Computed values

rMS-RPBEl gives a (001)-oriented Ca<sub>2</sub>MgS<sub>3</sub> surface [Immm] (11.6 Å film) a valence band maximum below the vacuum level of 4.18 eV.

HISS predicts that a (11-20) slab of ordered Mg<sub>0.25</sub>Zn<sub>0.75</sub>Te (about 11 Å thick, with O for the outermost Te) has a valence band maximum below the vacuum level of 5.96 eV.

HISS gives a (100)-oriented KNa<sub>2</sub>CrO<sub>4</sub> surface [I-42m] (14.4 Å film) a valence band maximum below the vacuum level of 6.47 eV.

WC gives a (100)-oriented Ag<sub>2</sub>HgSiSe<sub>4</sub> surface [I-42m] (14.6 Å film) a valence band maximum below the vacuum level of 5.54 eV.

N12-SX gives a (11-20)-oriented potassium azide surface [R-3m] (10.3 Å film) a valence band maximum below the vacuum level of 5.48 eV.

HSE06 predicts that the (10-10) surface of K2AgNiBr6 [R-3] (4.2 Å film) has a valence band maximum below the vacuum level of 7.05 eV.

rVV10 gives a sheet of Mg2Ga2S2Se3 [P-3m1] (1 layer) a valence band maximum below the vacuum level of 4.97 eV.

r2SCAN predicts that a (010)-oriented Tl<sub>2</sub>Cu<sub>2</sub>ZrS<sub>4</sub> surface [C2/m] (3.7 Å film) has a valence band maximum below the vacuum level of 5.26 eV.